At the r2SCAN level, Pt5Si9 (P63/mmc) shows an E_f of -0.5 eV per atom.
At the r2SCAN level, InAs3O9 (Pna21) shows an E_f of -1.4 eV per atom.
At the r²SCAN+rVV10 level, NaCaO(OH) (#4) shows an E_f of -2.2 eV per atom.
According to r2SCAN, Sc₅Pt₂₆Te₁₀ (#82) has an E_f of -0.7 eV per atom.
At the r2SCAN level, Sr₂ThIr₈PbGe₆Si₂ (#99) shows an E_f of -0.7 eV per atom.
At the r2SCAN level, Co3Sn4 (C2/m) shows an E_f of 0.1 eV per atom.
At the HSE06 level, Ga2Al4O9 (C2/c) shows an E_f of -2.7 eV per atom.
According to r²SCAN+rVV10, LaZnSbTe (P-3m1) has an E_f of -0.9 eV per atom.